AlNbCN in P3m1, neutral Nb interstitial, 36-atom cell, from the pure elements by HSE06 (remark: doubtful: it includes the strain energy of another functional's geometry) -> formation energy 1.81 eV
orthorhombic HPN<sub>2</sub> in #19, neutral V<sub>N</sub> (3-fold site), 32-atom simulation cell, with respect to the elemental phases by HSE06 -> formation energy 3.17 eV
monoclinic In<sub>2</sub>Ga<sub>5</sub>As<sub>6</sub>Sb in #8, neutral Ga<sub>i</sub>, 42-atom simulation cell, with respect to the elemental phases by PBEsol (remark: doubtful) -> formation energy 1.79 eV
trigonal RuNi<sub>2</sub>Al<sub>3</sub> in #164, neutral V<sub>Al</sub> (next to 5 Ni and 3 Ru), 36-atom simulation cell, with respect to the elemental phases by r2SCAN -> formation energy 2.74 eV
trigonal SrAg<sub>2</sub>SeTe in #156, neutral V<sub>Sr</sub>, 30-atom simulation cell, with respect to the elemental phases by PET-OMat-S (machine-learned potential) -> formation energy 4.29 eV
triclinic Fe<sub>4</sub>PdNi<sub>7</sub> in #2, neutral V<sub>Ni</sub> (site 1 of 4), 24-atom simulation cell, with respect to the elemental phases by MACE-MPA-0 (machine-learned potential) -> formation energy 1.45 eV
tetragonal ScPd<sub>5</sub>In<sub>4</sub> in #123, neutral V<sub>Pd</sub> (site 1 of 3), 40-atom simulation cell, with respect to the elemental phases by PBEsol -> formation energy 0.97 eV
monoclinic Co1 O6 Sr2 W1 in P2₁/c, neutral tungsten antisite on the cobalt site (WCo), 40-atom cell, from the pure elements by PBEsol -> formation energy -1.43 eV